DFT results

Crystal	Case	Method	Remark	Minimum harmonic wavenumber among the band's modes [cm-1]	Harmonic frequency ω of the band's highest-frequency mode [cm-1]	Harmonic frequency ω seen with the IR field perpendicular to the surface plane [cm-1]	ν̃_harm for in-plane polarised light [cm-1]
α-cristobalite SiO$_2$(101) with a single-silanol density of 4.9 nm⁻²	band of the Si-O stretch of OH bonded to Hf and Si (mixed with the torsion of OH bonded to Si; 2 modes per cell) at the reacting site before the step Hf-O-H* + HfCl4 → Hf-O-HfCl3* + HCl (earlier: HfCl4 binds at O-H and loses Cl as HCl, then H2O replaces the grafted group's Cl with OH, releasing HCl (three times)), slab model with a cell area of 1.6 nm²	r²SCAN+rVV10	such values missed their lab check in r2SCAN+rVV10	839	857	855	842